Computed values

Task: estimate the DFT-PBEsol result for rhombohedral Ni2SrGe in No. 166.
Answer: bulk elastic modulus 80 GPa

Q: What does DFT-PBEsol give for hexagonal PtCaO3 in No. 182?
A: The bulk elastic modulus is 106 GPa.

Task: estimate the DFT-PBEsol result for hexagonal Al5Mn in No. 182.
Answer: bulk elastic modulus 121 GPa

Task: estimate the MACE-MPA-0 (machine-learned potential) result for monoclinic Zr6C5O in No. 12.
Answer: bulk elastic modulus 251 GPa

Task: estimate the PET-OMat-S (machine-learned potential) result for trigonal Al2Cu3Pd4 in No. 164.
Answer: bulk elastic modulus 152 GPa

Task: estimate the DFT-PBEsol result for rhombohedral VTi7C4 in No. 160.
Answer: bulk elastic modulus 147 GPa

Q: What does DFT-PBEsol give for MgPd2Cu in Fm-3m?
A: The bulk elastic modulus is 142 GPa.

Q: What does PET-OMAD-S (machine-learned potential) give for Li6AsPS2Se6 in Cm?
A: The bulk elastic modulus is 29 GPa.